Cu(111) under a methylated silica monolayer that faces it with 2 metal-bound oxygens and 2 hydroxyl groups per Si8O12 cell, a model of a low-k dielectric; r2SCAN+rVV10 (remark: an idealized interface); closest Cu-H distance 2.26 Å; closest Cu-O distance 2.06 Å; closest Cu-Si distance 3.20 Å; work function including the monolayer's own dipole 3.61 eV; Bader charge of the monolayer per cell -1.43 e